Computed values

When an O vacancy near the interface of amorphous SiO2 on β-Ga2O3(-201) (1.2 Å into the β-Ga2O3 from interface 2, at a site bonded to 3 Ga + 1 Si) is calculated with DFT (r2SCAN) (remark: one site in one model; shallow levels aren't counted), the stable charge with the Fermi level at the VBM of β-Ga2O3 is 2 e and the stable charge state at E_F = CBM of β-Ga2O3 is 0.00 e.